When In migration by the interstitial mechanism in NbC (Fm-3m) is calculated with r²SCAN, the Bader charge on In at the saddle point is 0.83 e, the magnetic moment of In at the transition state is 0 Bohr magnetons, the V_rel (saddle point) is 29.7 Å³, the shortest In-C interatomic distance at the saddle point is 1.98 Å and the shortest In-Nb interatomic distance at the saddle point is 2.36 Å.
We ran PBEsol on rescaled r2SCAN geometries on the Ta-N pair (Ta on Ru's site and interstitial N) in Ru (P63/mmc) (96-site supercell) (remark: not checked against measurements) and found that its E_b of the most stable configuration found (E_b > 0 for attraction) is 0.565 eV.
We ran PBEsol on the band of the Si-O stretch of OH bonded to Hf and Si (one mode per cell) at the reacting site after the step O-H* + O-Hf(OMe)3* → (O)2Hf(OMe)2* + MeOH (earlier: Hf(OMe)4 monomer binds at O-H and loses OMe as MeOH) on a-SiO2 (4.1 OH/nm²) (A_cell = 1.5 nm²) (remark: such values missed their lab check in r2SCAN+rVV10; one small patch, and a learned potential made the glass; the product may have lower forms) and found that its harmonic wavenumber is 804 1/cm.
We ran LAK on r2SCAN geometries on an O atom (bonded to 1 In and 3 Zn; 2.93 Å from the defect) at an O vacancy holding one H (charge +1; as H on metal; the missing O was bonded to 2 In and 2 Zn; nearest metals Zn at 1.9 Å, In at 2.1 Å, In at 2.2 Å, Zn at 2.7 Å and Zn at 3.4 Å) in amorphous indium zinc oxide with an atomic In:Zn ratio of 1:2 (remark: such values missed their lab check; a learned potential made the glass; includes a lasting rearrangement of the glass) and found that its nuclear quadrupole coupling constant C_Q of ¹⁷O is -1.93 MHz.
We ran ωB97M-V//ωB97X-D3(BJ) on the gas-phase ligand exchange Al(CH3)2Cl + Si(CH3)3(N(CH3)2) → Al(N(CH3)2)(CH3)2 + SiCl(CH3)3 and found that its Eckart tunneling correction factor for the highest transition state at 100 °C is 1, its Eckart tunneling correction factor for the highest transition state at 200 °C is 1, its Eckart tunneling correction factor for the highest transition state at 300 °C is 1 and its Eckart tunneling correction factor for the highest transition state at 400 °C is 1.
We ran rev-vdW-DF2 on the reaction Al(CH3)2Cl* → Al(CH3)Cl* + CH3* on Al-terminated RuAl(100) precovered with 1.9 chd per nm² (1.61 nm² cell, chd: 1,3-cyclohexadiene) (remark: this method missed its lab check on clean surfaces' barriers; the clean surface's cell may differ in width) and found that its ΔE_a,app (covered − clean), with gas-phase reference states is 0.04 eV.
We ran HSE06 on a titanium–oxygen defect pair (Ti_Zr–O_i) in monoclinic ZrO2 (P2_1/c, monoclinic) (charge -1, spin 1/2, about C1 symmetry, nucleus: O with 3 Zr at 2.06 to 2.12 Å, 4.46 Å from the atom with the most spin) (remark: this charge is never the stable one) and found that its oxygen-17 hyperfine interaction tensor eigenvalue closest to zero is -2.06 MHz, its principal component of A(¹⁷O) with the second-largest magnitude is -2.22 MHz, its ¹⁷O HFC principal value A_ii (greatest in magnitude) is -11.5 MHz and its core-polarization contribution to the ¹⁷O isotropic hyperfine coupling constant is 2.49 MHz.
When the etch step (*NH)(*O)SiF2 + HF(g) → (*NH)SiF3 + *OH (HF breaking the Si-O back bond, with a neighbouring group of the surface as the proton's relay; once the site has reacted with 1 HF) on a-Si2N2O (1.7 NH2 nm⁻², 3.4 OH nm⁻², 3.4 NH nm⁻²) (at the Si that loses its 1.62 Å bond, starting from F at 1.58 and 1.60 Å, O at 1.62 Å and N at 1.68 Å, 1.18 nm² surface cell) is calculated with HSE06-D3(BJ)//r2SCAN+rVV10 (remark: r2SCAN+rVV10 missed its lab check on barriers; a higher saddle may lie on the way; its edge-sharing tetrahedra may be unusually reactive; one patch of a glass that a learned potential made; one site of one small amorphous model; the surface is metastable, as it has a lower form), the energy barrier from the adsorbed reactants to the transition state is 1.18 eV, the ΔE_TS vs. isolated reactants is 0.22 eV and the backward barrier from a reaction intermediate is 0.89 eV.
When an m-Hf0.5Zr0.5O2 (-111) slab in vacuum (P21/c, 6 cation layers) (Hf and Zr in alternate planes, with 2 H2O taken up on each face, doped with 2 Y for Hf and 1 O vacancy per 44 Å² cell, dopants in the outermost cation layer at the face with the higher vacuum level before doping) is calculated with one-shot HSE06 on r2SCAN+rVV10 orbitals and geometries (remark: not checked against measurements), the E_sol (from bixbyite Y2O3, releasing m-HfO2) is -0.153 eV per Y.
When CH3C(CH3)NCCH3 adsorbed on Al-terminated Ni2Al3(10-11) is calculated with r2SCAN+rVV10//rev-vdW-DF2 (remark: the same calculation in rev-vdW-DF2 missed its lab check), the formation energy referenced to gas-phase CH4, NH3 and H2 is 4.20 eV.
We ran r²SCAN on an aluminum-on-indium substitution (Al_In) in cubic In2O3 (charge +1, C2 symmetry, atom: the defect's Al, with 6 O as neighbours) and found that its single-atom spring constant k_max along the stiffest direction with all other atoms clamped is 14.3 eV/Å², its self-force constant along the middle principal axis with the rest of the lattice frozen is 11.4 eV/Å² and its self-force constant along the softest principal axis with the rest of the lattice frozen is 10.6 eV/Å².
We ran PBEsol on rescaled r2SCAN geometries on a free-standing 0.83 nm thick (101) film of IrSi (Pnma) (12 atomic layers, both faces Ir-terminated and cut 0.21 Å above the next Si layer, 300 K, current along [010]) (remark: not checked against measurements; functionals differ widely on its moments) and found that its width-normalised Sharvin conductance G_Sh/W is 7.73 G₀/nm, its ballistic Landauer conductance per cross-sectional area G/A is 0.723 ×10¹⁵ S/m², its (G_bal/A)/(G_bal/A)_bulk is 1.04 and its ratio of electrical conductivity to that of the bulk for a common constant relaxation time is 0.750.